Calculated properties

crystal & symmetry & functional & result \\
\hline
sarabauite CaSb$_{10}$O$_{10}$S$_6$ & - & r2SCAN meta-GGA & calculated lowest direct bandgap 2.18 eV; calculated band gap including spin-orbit coupling 2.11 eV \\
HfNb3(PO4)6 & R3 & HSE06 hybrid DFT & calculated lowest direct bandgap 0.90 eV \\
KTlHg2F8 & P2/m & HSE06 hybrid DFT & calculated lowest direct bandgap 3.62 eV; calculated band gap including spin-orbit coupling 3.24 eV; calculated lowest direct bandgap including spin-orbit interaction 3.53 eV \\
Cs$_2$MgCl$_4$ & Pnma & HSE06 hybrid DFT & calculated lowest direct bandgap 6.51 eV; calculated band gap including spin-orbit coupling 6.50 eV \\
Rb$_2$ThSi$_3$O$_9$ & P6$_3$/m & HSE06 hybrid DFT & calculated lowest direct bandgap 6.34 eV; calculated band gap including spin-orbit coupling 6.20 eV; calculated lowest direct bandgap including spin-orbit interaction 6.23 eV \\
K$_2$SCl$_6$ & Fm$\bar{3}$m & HSE06 hybrid DFT & calculated lowest direct bandgap 2.94 eV; calculated band gap including spin-orbit coupling 2.62 eV \\
Rb$_3$Mo$_2$Cl$_9$ & P6$_3$/mmc & HSE06 hybrid DFT & calculated lowest direct bandgap 3.62 eV \\
SrAgFe$_2$Cl$_8$ & C2/m & HSE06 hybrid DFT & calculated lowest direct bandgap 1.42 eV \\